Relaxed structures from a DFT study of the reaction N-Si(NCO)3* + NH3 → N-Si(NCO)2(NH2)* + HNCO (co-reactant's ligand exchange; following N-H* + Si(NCO)4 → N-Si(NCO)3* + HNCO; the grafted Si is bonded to one NH of the surface) on β-Si3N4(0001) with 6.0 NH2 and 6.0 NH per nm²

They can include metastable forms, forms that only their symmetry keeps from distorting, and reference structures, such as a clean host or a free molecule. Many lattices were held, and may come from another functional. Learned potentials proposed many of the starting structures, and made any amorphous part.

A slab (3 C, 47 H, 73 N, 3 O and 46 Si atoms), relaxed in r2SCAN+rVV10 with the first 60 atoms held:
172
Lattice="13.1581 0 0 -6.5791 11.3953 0 0 0 25" pbc="T T F"
H 10.907 0.976 6
H 6.859 1.361 6
H 1.971 1.461 6
H 4.328 4.775 6
H 0.28 5.159 6
H 8.55 5.26 6
H -2.251 8.573 6
H 6.859 8.958 6
H 1.971 9.058 6
H 4.546 1.866 6.36
H -0.657 2.727 6.36
H 9.268 3.005 6.359
H -2.033 5.664 6.36
H 5.922 6.525 6.36
H 2.69 6.803 6.359
H 4.546 9.463 6.36
H -0.657 10.323 6.36
H -3.89 10.602 6.359
N 8.772 0 7.197
Si 10.487 0.212 7.197
Si 7.731 1.378 7.197
Si 1.52 2.207 7.197
N -0.203 2.392 7.197
N 4.609 2.426 7.197
N 8.752 2.779 7.197
N 2.193 3.798 7.197
Si 3.908 4.011 7.197
Si 1.152 5.177 7.197
Si 8.099 6.006 7.197
N -1.97 6.225 7.197
N 6.376 6.19 7.197
N 2.173 6.577 7.197
N -4.386 7.597 7.197
Si -2.672 7.809 7.197
Si 7.731 8.975 7.197
Si 1.52 9.804 7.197
N -0.203 9.989 7.197
N 4.609 10.023 7.197
N -4.406 10.375 7.197
N 4.386 0 8.649
N 10.985 1.02 8.649
N 1.97 1.372 8.649
N 6.782 1.406 8.649
Si 5.059 1.591 8.649
Si -1.152 2.42 8.649
Si 9.251 3.586 8.649
N -2.193 3.798 8.649
N 4.406 4.818 8.649
N 0.203 5.205 8.649
N 8.549 5.171 8.649
Si -1.52 5.39 8.649
Si 5.427 6.218 8.649
Si 2.672 7.384 8.649
N 4.386 7.597 8.649
N -2.173 8.617 8.649
N 1.97 8.969 8.649
N 6.782 9.003 8.649
Si 5.059 9.188 8.649
Si -1.152 10.017 8.649
Si -3.908 11.183 8.649
Si 10.492 0.201 10.102
Si 7.737 1.391 10.103
Si 1.505 2.208 10.102
N -0.22 2.391 10.095
N 4.619 2.414 10.096
N 8.76 2.791 10.095
N 2.193 3.799 10.131
Si 3.915 3.999 10.103
Si 1.158 5.187 10.102
Si 8.087 6.008 10.102
N -1.961 6.211 10.095
N 6.361 6.19 10.094
N 2.183 6.589 10.093
N -4.385 7.598 10.126
Si -2.664 7.798 10.103
Si 7.74 8.987 10.1
Si 1.503 9.803 10.099
N -0.219 9.989 10.094
N 4.614 10.01 10.095
N -4.4 10.39 10.093
N 2.192 11.393 10.137
Si 2.676 7.396 11.548
N 4.383 0.001 11.643
N 10.987 1.003 11.556
N 1.952 1.377 11.555
N 6.796 1.419 11.559
Si 5.076 1.586 11.557
Si -1.164 2.41 11.556
Si 9.246 3.605 11.556
N -2.193 3.801 11.648
N 4.412 4.801 11.558
N 0.217 5.224 11.557
N 8.532 5.176 11.554
Si -1.505 5.39 11.559
Si 5.423 6.205 11.559
N -2.165 8.599 11.554
N 1.948 8.967 11.556
N 6.795 9.017 11.552
Si 5.079 9.186 11.553
Si -1.169 10.006 11.554
Si -3.915 11.199 11.555
N 4.39 7.598 11.65
N -0.156 2.422 12.935
N 4.567 2.448 12.942
N 8.751 2.729 12.936
N 6.427 6.22 12.94
N -2.008 6.259 12.94
N 2.201 6.51 12.944
N -0.158 10.035 12.931
N 4.561 10.058 12.933
N -4.409 10.326 12.935
Si 10.479 0.238 13.025
Si 7.719 1.372 13.026
Si 1.537 2.207 13.02
Si 3.902 4.018 13.02
Si 1.142 5.151 13.021
Si 8.124 6.011 13.02
Si -2.68 7.83 13.027
Si 7.725 8.958 13.016
Si 1.529 9.826 13.001
N 8.773 0.004 13.202
N 2.197 3.796 13.177
N -4.383 7.6 13.162
H 4.155 1.814 13.629
H 9.506 2.695 13.623
H -0.499 3.096 13.62
H -2.424 5.629 13.627
H 3.014 6.356 13.551
H 6.095 6.9 13.625
H -3.648 10.279 13.615
H -0.506 10.705 13.618
H 4.23 9.421 13.652
H 1.892 7.869 14.102
N 10.912 1.151 14.419
N 6.726 1.301 14.436
N 2.087 1.37 14.43
N 4.329 4.939 14.418
N 0.151 5.094 14.425
N 8.691 5.19 14.427
N -2.254 8.729 14.423
N 1.984 8.867 14.372
N 6.729 8.897 14.429
H 6.125 9.702 14.538
H 1.736 0.429 14.553
H 11.886 1.364 14.585
H 6.067 2.054 14.582
H 8.368 4.247 14.591
H 5.308 5.151 14.557
H -0.534 5.822 14.572
H -1.287 8.932 14.62
H -2.837 8.646 15.248
H 10.425 0.899 15.268
H 7.234 1.08 15.284
H 2.007 1.908 15.285
H 3.882 4.638 15.276
H 0.62 4.825 15.28
H 8.671 5.747 15.272
H 7.307 8.791 15.261
Si 2.114 9.155 16.003
H -3.783 10.53 16.339
N 3.535 9.977 16.458
N 0.883 10.144 16.649
N -4.278 9.758 16.779
C 4.652 10.234 16.787
C 2.203 6.484 16.894
N 2.096 7.675 16.859
C -0.263 10.355 16.929
O 2.291 5.319 16.998
H -5.195 10.111 17.037
O 5.736 10.542 17.11
O -1.362 10.618 17.231
H -3.78 9.59 17.647

A slab (2 C, 46 H, 72 N, 2 O and 46 Si atoms), relaxed in r2SCAN+rVV10 with the first 60 atoms held:
168
Lattice="13.1581 0 0 -6.5791 11.3953 0 0 0 25" pbc="T T F"
H 10.907 0.976 6
H 6.859 1.361 6
H 1.971 1.461 6
H 4.328 4.775 6
H 0.28 5.159 6
H 8.55 5.26 6
H -2.251 8.573 6
H 6.859 8.958 6
H 1.971 9.058 6
H 4.546 1.866 6.36
H -0.657 2.727 6.36
H 9.269 3.005 6.359
H -2.033 5.664 6.36
H 5.922 6.525 6.36
H 2.689 6.803 6.359
H 4.546 9.463 6.36
H -0.657 10.323 6.36
H -3.89 10.602 6.359
N 8.772 0 7.197
Si 10.487 0.212 7.197
Si 7.731 1.379 7.197
Si 1.52 2.207 7.197
N -0.203 2.392 7.197
N 4.609 2.426 7.197
N 8.752 2.779 7.197
N 2.193 3.798 7.197
Si 3.908 4.011 7.197
Si 1.152 5.177 7.197
Si 8.099 6.006 7.197
N -1.97 6.225 7.197
N 6.376 6.191 7.197
N 2.173 6.577 7.197
N -4.386 7.597 7.197
Si -2.672 7.809 7.197
Si 7.731 8.975 7.197
Si 1.52 9.804 7.197
N -0.203 9.989 7.197
N 4.609 10.023 7.197
N -4.406 10.375 7.197
N 4.386 0 8.649
N 10.985 1.02 8.649
N 1.97 1.372 8.649
N 6.783 1.406 8.649
Si 5.059 1.591 8.649
Si -1.152 2.42 8.649
Si 9.251 3.586 8.649
N -2.193 3.799 8.649
N 4.406 4.818 8.649
N 0.203 5.205 8.649
N 8.549 5.171 8.649
Si -1.52 5.389 8.649
Si 5.427 6.218 8.649
Si 2.672 7.384 8.649
N 4.386 7.597 8.649
N -2.173 8.617 8.649
N 1.97 8.969 8.649
N 6.782 9.003 8.649
Si 5.059 9.188 8.649
Si -1.152 10.017 8.649
Si -3.908 11.183 8.649
Si 10.492 0.2 10.102
Si 7.738 1.39 10.103
Si 1.505 2.208 10.102
N -0.22 2.391 10.095
N 4.619 2.415 10.094
N 8.761 2.791 10.094
N 2.192 3.799 10.131
Si 3.913 3.999 10.101
Si 1.158 5.188 10.102
Si 8.086 6.007 10.102
N -1.962 6.211 10.094
N 6.361 6.19 10.093
N 2.182 6.589 10.093
N -4.385 7.598 10.132
Si -2.664 7.797 10.101
Si 7.739 8.988 10.102
Si 1.504 9.802 10.101
N -0.22 9.988 10.093
N 4.616 10.009 10.095
N -4.399 10.39 10.094
N 2.192 11.392 10.134
Si 2.673 7.397 11.55
N 4.384 0.005 11.641
N 10.988 1.001 11.556
N 1.95 1.377 11.556
N 6.797 1.421 11.555
Si 5.079 1.59 11.556
Si -1.163 2.406 11.557
Si 9.245 3.601 11.557
N -2.193 3.797 11.646
N 4.411 4.802 11.555
N 0.216 5.226 11.556
N 8.532 5.175 11.556
Si -1.506 5.384 11.556
Si 5.42 6.205 11.555
N 4.389 7.597 11.648
N -2.167 8.601 11.555
N 1.942 8.965 11.56
N 6.797 9.019 11.556
Si 5.078 9.185 11.554
Si -1.169 10.011 11.55
Si -3.913 11.201 11.555
N -0.156 2.42 12.936
N 4.571 2.455 12.938
N 8.75 2.728 12.938
N -2.022 6.249 12.935
N 6.423 6.221 12.937
N 2.2 6.509 12.943
N -0.166 10.041 12.932
N 4.553 10.053 12.931
N -4.4 10.322 12.936
Si 10.473 0.234 13.024
Si 7.717 1.371 13.027
Si 1.539 2.208 13.021
Si 3.901 4.021 13.018
Si 1.142 5.153 13.019
Si 8.117 6.007 13.021
Si -2.684 7.823 13.016
Si 7.726 8.962 13.02
Si 1.524 9.825 13.008
N 8.768 0.003 13.186
N 2.196 3.798 13.173
N -4.387 7.598 13.185
H 4.166 1.822 13.629
H 9.504 2.683 13.626
H -0.497 3.096 13.621
H -2.445 5.616 13.616
H 3.011 6.36 13.555
H 6.082 6.898 13.621
H 4.211 9.417 13.647
H -3.648 10.287 13.626
H -0.5 10.745 13.593
H 1.907 7.886 14.138
N 10.909 1.135 14.426
N 6.726 1.284 14.429
N 2.104 1.384 14.428
N 4.323 4.942 14.417
N 0.144 5.089 14.42
N 8.679 5.177 14.427
N -2.217 8.721 14.422
N 1.965 8.884 14.393
N 6.713 8.913 14.421
H -1.223 8.898 14.5
H 6.098 9.709 14.537
H 1.785 0.436 14.578
H 11.887 1.351 14.565
H 6.081 2.033 14.631
H 8.371 4.224 14.564
H 5.302 5.143 14.571
H -0.541 5.819 14.558
H 10.472 0.809 15.279
H 7.171 0.903 15.256
H 2.054 1.929 15.28
H 3.854 4.664 15.271
H 0.62 4.842 15.278
H 8.617 5.713 15.283
H -2.597 8.354 15.286
H 7.204 8.725 15.287
Si 2.079 9.201 16.031
H -0.065 10.173 16.271
N 3.554 9.93 16.547
N 0.891 10.281 16.577
N 2.062 7.673 16.84
C 2.166 6.483 16.872
O 2.254 5.314 16.968
C 4.668 9.77 16.962
O 5.763 9.69 17.369
H 0.933 10.664 17.511

A slab (2 C, 46 H, 72 N, 2 O and 46 Si atoms), relaxed in r2SCAN+rVV10 with the first 60 atoms held:
168
Lattice="13.1581 0 0 -6.5791 11.3953 0 0 0 25" pbc="T T F"
H 10.907 0.976 6
H 6.859 1.361 6
H 1.971 1.461 6
H 4.328 4.775 6
H 0.28 5.159 6
H 8.55 5.26 6
H -2.251 8.573 6
H 6.859 8.958 6
H 1.971 9.058 6
H 4.546 1.866 6.36
H -0.657 2.727 6.36
H 9.269 3.005 6.359
H -2.033 5.664 6.36
H 5.922 6.525 6.36
H 2.689 6.803 6.359
H 4.546 9.463 6.36
H -0.657 10.323 6.36
H -3.89 10.602 6.359
N 8.772 0 7.197
Si 10.487 0.212 7.197
Si 7.731 1.379 7.197
Si 1.52 2.207 7.197
N -0.203 2.392 7.197
N 4.609 2.426 7.197
N 8.752 2.779 7.197
N 2.193 3.798 7.197
Si 3.908 4.011 7.197
Si 1.152 5.177 7.197
Si 8.099 6.006 7.197
N -1.97 6.225 7.197
N 6.376 6.191 7.197
N 2.173 6.577 7.197
N -4.386 7.597 7.197
Si -2.672 7.809 7.197
Si 7.731 8.975 7.197
Si 1.52 9.804 7.197
N -0.203 9.989 7.197
N 4.609 10.023 7.197
N -4.406 10.375 7.197
N 4.386 0 8.649
N 10.985 1.02 8.649
N 1.97 1.372 8.649
N 6.783 1.406 8.649
Si 5.059 1.591 8.649
Si -1.152 2.42 8.649
Si 9.251 3.586 8.649
N -2.193 3.799 8.649
N 4.406 4.818 8.649
N 0.203 5.205 8.649
N 8.549 5.171 8.649
Si -1.52 5.389 8.649
Si 5.427 6.218 8.649
Si 2.672 7.384 8.649
N 4.386 7.597 8.649
N -2.173 8.617 8.649
N 1.97 8.969 8.649
N 6.782 9.003 8.649
Si 5.059 9.188 8.649
Si -1.152 10.017 8.649
Si -3.908 11.183 8.649
Si 10.492 0.201 10.102
Si 7.738 1.391 10.103
Si 1.505 2.208 10.102
N -0.219 2.392 10.094
N 4.618 2.414 10.094
N 8.761 2.792 10.095
N 2.193 3.798 10.13
Si 3.914 3.998 10.101
Si 1.158 5.187 10.101
Si 8.087 6.006 10.102
N -1.962 6.212 10.094
N 6.361 6.19 10.094
N 2.182 6.589 10.092
N -4.385 7.598 10.133
Si -2.663 7.798 10.103
Si 7.739 8.988 10.101
Si 1.504 9.803 10.1
N -0.22 9.988 10.094
N 4.616 10.01 10.094
N -4.399 10.39 10.094
N 2.192 11.393 10.134
Si 2.672 7.396 11.549
N 4.385 0.003 11.643
N 10.991 1.001 11.556
N 1.951 1.376 11.555
N 6.797 1.422 11.557
Si 5.078 1.589 11.556
Si -1.162 2.408 11.557
Si 9.246 3.602 11.558
N -2.192 3.798 11.646
N 4.411 4.802 11.555
N 0.215 5.224 11.555
N 8.532 5.176 11.557
Si -1.506 5.386 11.556
Si 5.42 6.204 11.555
N 4.388 7.596 11.648
N -2.166 8.6 11.557
N 1.946 8.966 11.557
N 6.795 9.018 11.555
Si 5.076 9.184 11.553
Si -1.167 10.009 11.554
Si -3.913 11.201 11.555
N -0.156 2.42 12.937
N 4.571 2.454 12.939
N 8.753 2.727 12.939
N 6.425 6.221 12.936
N -2.02 6.251 12.936
N 2.195 6.509 12.941
N -0.16 10.036 12.934
N 4.554 10.051 12.932
N -4.403 10.323 12.937
Si 10.476 0.236 13.024
Si 7.72 1.37 13.025
Si 1.539 2.207 13.021
Si 3.901 4.021 13.019
Si 1.14 5.151 13.018
Si 8.119 6.007 13.022
Si -2.681 7.825 13.022
Si 7.727 8.961 13.015
Si 1.531 9.826 13.004
N 8.771 0.003 13.183
N 2.196 3.797 13.173
N -4.387 7.599 13.187
H 4.155 1.821 13.625
H 9.507 2.679 13.627
H -0.495 3.099 13.62
H -2.437 5.617 13.62
H 3.001 6.371 13.56
H 6.077 6.887 13.625
H 4.178 9.41 13.627
H -3.641 10.274 13.616
H -0.492 10.733 13.604
H 1.861 7.889 14.136
N 10.908 1.131 14.43
N 6.725 1.285 14.429
N 2.111 1.385 14.425
N 4.325 4.941 14.417
N 0.143 5.087 14.419
N 8.68 5.177 14.427
N -2.23 8.735 14.414
N 1.994 8.882 14.384
N 6.714 8.92 14.425
H -1.253 8.974 14.518
H 6.114 9.73 14.527
H 1.817 0.431 14.577
H 11.885 1.361 14.554
H 6.064 2.028 14.602
H 8.375 4.224 14.57
H 5.306 5.132 14.573
H -0.538 5.818 14.566
H 10.503 0.736 15.273
H 7.194 0.985 15.274
H 2.092 1.927 15.279
H 3.854 4.665 15.27
H 0.615 4.821 15.274
H 8.642 5.715 15.283
H -2.655 8.476 15.293
H 7.237 8.75 15.276
Si 2.021 9.181 16.032
H 4.275 9.811 16.262
N 3.349 10.124 16.519
N 0.673 10.047 16.658
N 1.969 7.638 16.814
O 2.265 5.291 16.949
C 2.129 6.455 16.851
C -0.47 10.004 17.024
O -1.579 10.023 17.398
H 3.353 10.51 17.453

A slab (2 C, 46 H, 72 N, 2 O and 46 Si atoms), relaxed in r2SCAN+rVV10 with the first 60 atoms held:
168
Lattice="13.1581 0 0 -6.5791 11.3953 0 0 0 25" pbc="T T F"
H 10.907 0.976 6
H 6.859 1.361 6
H 1.971 1.461 6
H 4.328 4.775 6
H 0.28 5.159 6
H 8.55 5.26 6
H -2.251 8.573 6
H 6.859 8.958 6
H 1.971 9.058 6
H 4.546 1.866 6.36
H -0.657 2.727 6.36
H 9.269 3.005 6.359
H -2.033 5.664 6.36
H 5.922 6.525 6.36
H 2.689 6.803 6.359
H 4.546 9.463 6.36
H -0.657 10.323 6.36
H -3.89 10.602 6.359
N 8.772 0 7.197
Si 10.487 0.212 7.197
Si 7.731 1.379 7.197
Si 1.52 2.207 7.197
N -0.203 2.392 7.197
N 4.609 2.426 7.197
N 8.752 2.779 7.197
N 2.193 3.798 7.197
Si 3.908 4.011 7.197
Si 1.152 5.177 7.197
Si 8.099 6.006 7.197
N -1.97 6.225 7.197
N 6.376 6.191 7.197
N 2.173 6.577 7.197
N -4.386 7.597 7.197
Si -2.672 7.809 7.197
Si 7.731 8.975 7.197
Si 1.52 9.804 7.197
N -0.203 9.989 7.197
N 4.609 10.023 7.197
N -4.406 10.375 7.197
N 4.386 0 8.649
N 10.985 1.02 8.649
N 1.97 1.372 8.649
N 6.783 1.406 8.649
Si 5.059 1.591 8.649
Si -1.152 2.42 8.649
Si 9.251 3.586 8.649
N -2.193 3.799 8.649
N 4.406 4.818 8.649
N 0.203 5.205 8.649
N 8.549 5.171 8.649
Si -1.52 5.389 8.649
Si 5.427 6.218 8.649
Si 2.672 7.384 8.649
N 4.386 7.597 8.649
N -2.173 8.617 8.649
N 1.97 8.969 8.649
N 6.782 9.003 8.649
Si 5.059 9.188 8.649
Si -1.152 10.017 8.649
Si -3.908 11.183 8.649
Si 10.492 0.2 10.102
Si 7.738 1.39 10.103
Si 1.505 2.208 10.102
N -0.22 2.391 10.095
N 4.618 2.415 10.094
N 8.761 2.791 10.094
N 2.192 3.799 10.13
Si 3.914 3.999 10.101
Si 1.158 5.188 10.102
Si 8.087 6.007 10.102
N -1.962 6.211 10.094
N 6.361 6.19 10.093
N 2.183 6.589 10.093
N -4.385 7.597 10.132
Si -2.664 7.797 10.101
Si 7.739 8.988 10.101
Si 1.504 9.802 10.101
N -0.22 9.988 10.093
N 4.616 10.009 10.095
N -4.399 10.39 10.094
N 2.192 11.392 10.134
Si 2.673 7.397 11.55
N 4.384 0.005 11.64
N 10.988 1.001 11.556
N 1.951 1.377 11.555
N 6.797 1.422 11.555
Si 5.079 1.59 11.556
Si -1.163 2.406 11.557
Si 9.245 3.601 11.557
N -2.193 3.797 11.646
N 4.411 4.802 11.555
N 0.216 5.226 11.556
N 8.531 5.175 11.556
Si -1.506 5.384 11.556
Si 5.42 6.204 11.555
N 4.389 7.597 11.647
N -2.167 8.6 11.555
N 1.942 8.965 11.56
N 6.797 9.019 11.556
Si 5.078 9.185 11.554
Si -1.169 10.011 11.551
Si -3.913 11.201 11.555
N -0.156 2.419 12.936
N 4.571 2.454 12.938
N 8.75 2.728 12.939
N 6.424 6.221 12.936
N -2.021 6.25 12.935
N 2.201 6.508 12.943
N -0.166 10.04 12.932
N 4.555 10.053 12.931
N -4.4 10.323 12.937
Si 10.473 0.234 13.024
Si 7.718 1.37 13.027
Si 1.538 2.207 13.021
Si 3.901 4.021 13.018
Si 1.142 5.152 13.019
Si 8.118 6.007 13.022
Si -2.683 7.824 13.017
Si 7.727 8.963 13.02
Si 1.524 9.824 13.009
N 8.769 0.002 13.186
N 2.196 3.797 13.172
N -4.386 7.598 13.185
H 4.162 1.822 13.628
H 9.505 2.682 13.626
H -0.497 3.095 13.621
H -2.442 5.617 13.617
H 3.012 6.359 13.555
H 6.082 6.896 13.621
H 4.218 9.418 13.649
H -3.648 10.287 13.626
H -0.498 10.746 13.593
H 1.909 7.884 14.136
N 10.909 1.135 14.427
N 6.726 1.281 14.429
N 2.105 1.385 14.428
N 4.324 4.942 14.417
N 0.144 5.089 14.42
N 8.68 5.178 14.428
N -2.217 8.722 14.422
N 1.966 8.882 14.392
N 6.716 8.915 14.422
H -1.223 8.907 14.497
H 6.103 9.712 14.542
H 1.79 0.437 14.581
H 11.886 1.35 14.567
H 6.077 2.028 14.629
H 8.374 4.224 14.567
H 5.303 5.141 14.571
H -0.54 5.82 14.558
H 10.471 0.807 15.279
H 7.173 0.906 15.257
H 2.056 1.931 15.279
H 3.856 4.663 15.271
H 0.62 4.841 15.278
H 8.619 5.714 15.284
H -2.589 8.353 15.288
H 7.206 8.723 15.287
Si 2.097 9.192 16.03
H -0.036 10.173 16.306
N 3.584 9.904 16.536
N 0.926 10.283 16.595
N 2.069 7.66 16.834
C 2.174 6.47 16.868
O 2.261 5.302 16.965
C 4.689 9.726 16.97
O 5.775 9.626 17.394
H 0.983 10.654 17.532

A slab (2 C, 46 H, 72 N, 2 O and 46 Si atoms), relaxed in r2SCAN+rVV10 with the first 60 atoms held:
168
Lattice="13.1581 0 0 -6.5791 11.3953 0 0 0 25" pbc="T T F"
H 10.907 0.976 6
H 6.859 1.361 6
H 1.971 1.461 6
H 4.328 4.775 6
H 0.28 5.159 6
H 8.55 5.26 6
H -2.251 8.573 6
H 6.859 8.958 6
H 1.971 9.058 6
H 4.546 1.866 6.36
H -0.657 2.727 6.36
H 9.268 3.005 6.359
H -2.033 5.664 6.36
H 5.922 6.525 6.36
H 2.69 6.803 6.359
H 4.546 9.463 6.36
H -0.657 10.323 6.36
H -3.89 10.602 6.359
N 8.772 0 7.197
Si 10.487 0.212 7.197
Si 7.731 1.378 7.197
Si 1.52 2.207 7.197
N -0.203 2.392 7.197
N 4.609 2.426 7.197
N 8.752 2.779 7.197
N 2.193 3.798 7.197
Si 3.908 4.011 7.197
Si 1.152 5.177 7.197
Si 8.099 6.006 7.197
N -1.97 6.225 7.197
N 6.376 6.19 7.197
N 2.173 6.577 7.197
N -4.386 7.597 7.197
Si -2.672 7.809 7.197
Si 7.731 8.975 7.197
Si 1.52 9.804 7.197
N -0.203 9.989 7.197
N 4.609 10.023 7.197
N -4.406 10.375 7.197
N 4.386 0 8.649
N 10.985 1.02 8.649
N 1.97 1.372 8.649
N 6.782 1.406 8.649
Si 5.059 1.591 8.649
Si -1.152 2.42 8.649
Si 9.251 3.586 8.649
N -2.193 3.798 8.649
N 4.406 4.818 8.649
N 0.203 5.205 8.649
N 8.549 5.171 8.649
Si -1.52 5.39 8.649
Si 5.427 6.218 8.649
Si 2.672 7.384 8.649
N 4.386 7.597 8.649
N -2.173 8.617 8.649
N 1.97 8.969 8.649
N 6.782 9.003 8.649
Si 5.059 9.188 8.649
Si -1.152 10.017 8.649
Si -3.908 11.183 8.649
Si 10.492 0.201 10.102
Si 7.738 1.39 10.103
Si 1.505 2.208 10.102
N -0.22 2.391 10.095
N 4.618 2.414 10.095
N 8.761 2.791 10.094
N 2.192 3.799 10.13
Si 3.913 3.998 10.102
Si 1.158 5.188 10.102
Si 8.086 6.007 10.103
N -1.962 6.212 10.094
N 6.361 6.19 10.094
N 2.182 6.589 10.093
N -4.385 7.597 10.132
Si -2.664 7.798 10.102
Si 7.739 8.988 10.102
Si 1.504 9.802 10.102
N -0.22 9.988 10.094
N 4.616 10.009 10.095
N -4.399 10.39 10.095
N 2.192 11.392 10.134
N 4.383 0.005 11.642
N 10.988 1.002 11.556
N 1.951 1.377 11.556
N 6.797 1.421 11.556
Si 5.079 1.59 11.556
Si -1.163 2.407 11.557
Si 9.246 3.601 11.557
N -2.193 3.797 11.646
N 4.41 4.802 11.555
N 0.216 5.226 11.556
N 8.531 5.175 11.557
Si -1.506 5.385 11.556
Si 5.419 6.204 11.556
Si 2.672 7.397 11.55
N 4.389 7.597 11.649
N -2.167 8.601 11.556
N 1.942 8.965 11.561
N 6.796 9.017 11.556
Si 5.078 9.184 11.554
Si -1.169 10.01 11.551
Si -3.913 11.201 11.556
N -0.156 2.42 12.937
N 4.573 2.455 12.94
N 8.751 2.727 12.939
N -2.022 6.249 12.935
N 6.423 6.221 12.937
N 2.199 6.509 12.944
N -0.166 10.039 12.932
N 4.555 10.053 12.931
N -4.402 10.323 12.937
Si 10.474 0.234 13.024
Si 7.718 1.37 13.026
Si 1.539 2.208 13.021
Si 3.901 4.02 13.019
Si 1.142 5.153 13.02
Si 8.117 6.007 13.022
Si -2.683 7.823 13.017
Si 7.726 8.962 13.02
Si 1.524 9.825 13.009
N 8.77 0.002 13.185
N 2.196 3.797 13.173
N -4.387 7.598 13.185
H 4.168 1.822 13.631
H 9.507 2.68 13.625
H -0.496 3.098 13.62
H -2.444 5.617 13.617
H 3.009 6.362 13.557
H 6.082 6.897 13.621
H -3.65 10.289 13.627
H -0.502 10.738 13.598
H 4.22 9.419 13.65
H 1.894 7.887 14.144
N 10.911 1.136 14.425
N 6.729 1.283 14.432
N 2.104 1.385 14.429
N 4.323 4.941 14.419
N 0.145 5.089 14.42
N 8.678 5.177 14.428
N -2.22 8.719 14.424
N 1.962 8.885 14.395
N 6.714 8.912 14.422
H -1.228 8.896 14.517
H 6.097 9.706 14.539
H 1.782 0.439 14.584
H 11.89 1.352 14.555
H 6.089 2.038 14.631
H 8.373 4.223 14.564
H 5.302 5.14 14.574
H -0.54 5.819 14.56
H 10.489 0.793 15.279
H 7.199 0.932 15.259
H 2.063 1.934 15.279
H 3.854 4.66 15.272
H 0.619 4.839 15.278
H 8.615 5.713 15.284
H -2.615 8.361 15.285
H 7.204 8.72 15.287
Si 2.148 9.204 16.026
H 0.057 10.258 16.347
N 3.674 9.865 16.482
N 1.029 10.338 16.607
N 2.088 7.682 16.847
C 2.173 6.491 16.882
O 2.238 5.322 16.983
C 4.751 9.66 16.971
O 5.816 9.528 17.439
H 1.127 10.726 17.534
